Calculated properties

| Compound | Case | Method | Remark | Result |
|---|---|---|---|---|
| otherwise clean Si(001)-2×1, with its top layer of Ge | reaction SiH2* → Si* + H2(g) (elimination from an adsorbed fragment; the group's H leaves with one of its own H atoms) bridging neighbouring atoms of two dimers in one row (Ge and Ge), 2.36 nm² cell | RPBE//r2SCAN+rVV10 | not checked against measurements; the reference surface relaxed to a lower form | E_a 1.84 eV; reverse activation energy from the adsorbed products 1.05 eV |
| bare silicon (001) wafer surface, 2×1 reconstructed | reaction PH3(g) → PH2* + H* (dissociative adsorption; PH2 goes to the Si atom and H to the As atom) at the two atoms of one dimer (bare Si and bare As), 2.36 nm² surface cell | r2SCAN+rVV10 | this method missed its lab check on barriers; a higher saddle may lie on the way; the adsorbed state is at another site | energy barrier measured from the adsorbed state 1.33 eV |